When PtReS4 (P2/m, #10) (on the lattice of PtReSe4) is calculated with rev-vdW-DF2, the electronic density of states near the Fermi level (within about 0.2 eV) is 0.597 states/eV per atom.
We ran GGA-PBEsol on GaIn2SeTe2 (P3m1, #156) (-4.5% biaxial strain in the (0001) plane) and found that its electronic density of states near the Fermi level (within about 0.2 eV) is 0.396 states/eV per atom and its average in-plane stress (tensile positive) is -3.051 GPa.
We ran PW91 on Mo2Rh3 (P-3m1) and found that its electronic density of states near the Fermi level (within about 0.2 eV) is 1.349 states/eV per atom.
We ran r²SCAN on PtRu (P-6m2, #187) (at 8 GPa) and found that its electronic density of states near the Fermi level (within about 0.2 eV) is 1.291 states/eV per atom and its Fermi-surface average of v_F is 3.778 10⁵ m/s.
We ran revPBE on AsHg6P (P-6m2, #187) (at 1 GPa) and found that its electronic density of states near the Fermi level (within about 0.2 eV) is 0.461 states/eV per atom.
We ran PBE+D3(BJ) on AuBiIn2 (F-43m, #216) (on the lattice of Li2AuBi) and found that its electronic density of states near the Fermi level (within about 0.2 eV) is 0.396 states/eV per atom.
When PdPtSi4Ti2 (Pm, #6) is calculated with revPBE, the electronic density of states near the Fermi level (within about 0.2 eV) is 0.357 states/eV per atom.
When B2CSiZn (Pmn21, #31) (at 4.5 GPa) is calculated with LDA, the electronic density of states near the Fermi level (within about 0.2 eV) is 0.147 states/eV per atom.
We ran LDA on HfTi2NbN4 (Pmm2) (at 6 GPa) and found that its electronic density of states near the Fermi level (within about 0.2 eV) is 0.389 states/eV per atom.
When AgMo (R-3m, #166) is calculated with r²SCAN, the electronic density of states near the Fermi level (within about 0.2 eV) is 0.746 states/eV per atom.
When TaNb3 (Fm-3m) (+2% biaxial strain in the (001) plane, other dimensions held) is calculated with PW91, the electronic density of states near the Fermi level (within about 0.2 eV) is 1.524 states/eV per atom and the Fermi-surface average of v_F is 5.120 10⁵ m/s.
We ran LDA (VWN) on MoPt2-type Ni2V (at 1.5 GPa) and found that its electronic density of states near the Fermi level (within about 0.2 eV) is 0.890 states/eV per atom and its Fermi-surface average of v_F is 3.381 10⁵ m/s.
When Cr2HfZrN4 (Cmmm) is calculated with SCAN, the electronic density of states near the Fermi level (within about 0.2 eV) is 0.323 states/eV per atom, the spin polarization around the Fermi energy is 24.03 % and the maximum local spin moment is 2.919 Bohr magnetons.
We ran GGA-PBE on C15 NbCr2 (Fd-3m) (-1% biaxial strain in the (111) plane) and found that its electronic density of states near the Fermi level (within about 0.2 eV) is 1.095 states/eV per atom, its elastic strain energy is 3.074 meV/atom and its average in-plane stress (tensile positive) is -3.272 GPa.
When MoRu (R-3m, #166) is calculated with GGA-PBE, the electronic density of states near the Fermi level (within about 0.2 eV) is 1.058 states/eV per atom, the Fermi-surface average of v_F is 5.379 10⁵ m/s and the relative energy vs. the P-3m1 polymorph is 8.00 meV/atom.
When BaPtSi3 (I4mm) (-1.5% uniaxial strain along [001], other dimensions held) is calculated with GGA-PBEsol, the electronic density of states near the Fermi level (within about 0.2 eV) is 0.337 states/eV per atom, the elastic strain energy is 2.609 meV/atom and the uniaxial tensile stress (negative in compression) is -2.771 GPa.
When BIn2Sb3 (Imm2, #44) (+1.2% uniaxial strain along [001]) is calculated with GGA-PBE, the electronic density of states near the Fermi level (within about 0.2 eV) is 0.069 states/eV per atom.
When Mo3N4W (P-6m2, #187) (+2% uniaxial strain along [1-100]) is calculated with LDA, the electronic density of states near the Fermi level (within about 0.2 eV) is 0.365 states/eV per atom, the elastic strain energy is 6.601 meV/atom and the uniaxial tensile stress (negative in compression) is 10.92 GPa.
When fcc Ca (Fm-3m, #225) (at 8 GPa) is calculated with GGA-PBE (remark: doubtful), the electronic density of states near the Fermi level (within about 0.2 eV) is 0.842 states/eV per atom.
We ran rev-vdW-DF2 on ReTe4W (P-6m2, #187) and found that its electronic density of states near the Fermi level (within about 0.2 eV) is 0.590 states/eV per atom, its spin polarization around the Fermi energy is 11.91 % and its maximum local spin moment is 0.308 Bohr magnetons.
We ran rev-vdW-DF2 on Ge2S5Sb2 (P-3m1, #164) (on the lattice of Ge2Ga2S5) (remark: doubtful) and found that its electronic density of states near the Fermi level (within about 0.2 eV) is 0.046 states/eV per atom.
When Co2Mo (Fd-3m, #227) (-2.4% biaxial strain in the (001) plane) is calculated with rev-vdW-DF2, the electronic density of states near the Fermi level (within about 0.2 eV) is 1.708 states/eV per atom, the spin polarization around the Fermi energy is -11.32 % and the maximum local spin moment is 0.378 Bohr magnetons.
When IrLi (P-6m2, #187) is calculated with GGA-PBE (remark: doubtful), the electronic density of states near the Fermi level (within about 0.2 eV) is 0.604 states/eV per atom.
When Zr6Al2CO (C2/m) is calculated with GGA-PBE, the electronic density of states near the Fermi level (within about 0.2 eV) is 0.631 states/eV per atom.